DFT results

When the gas-phase dissociation Hf(NEtMe)2 → Hf(NEtMe) + NEtMe is calculated with ωB97M-V//ωB97X-D3(BJ) (remark: not checked against measurements), the bond dissociation energy at 0 K is 3.77 eV.